First-principles data

When an O atom (in C4H10O3P; bonded to P, and to Si of the surface) of reacted BuPO3H2 (split into C4H10O3P (on Si) and H (on O)) on dehydrated amorphous SiO2 with strained, exposed Si sites and 1.4 free OH/nm² (adsorbed at an areal density of 0.69/nm²) is calculated with r²SCAN ΔSCF on r²SCAN+rVV10 geometries (remark: its lab check passed, but had no case like this; one small patch, and a learned potential made the glass; the surface is metastable, as it has a lower form; other products may be lower), the BE(O 1s) relative to E_vac of the surface prior to adsorption (single-line experimental calibration) is 538.87 eV, the oxygen 1s core-electron binding energy shift (ΔCEBE) from the same level in the substrate is 0.70 eV, the initial-state part of BE(O 1s) − BE(substrate O 1s) is 0.75 eV and the ΔBE_final(O 1s) vs. substrate peak is -0.05 eV.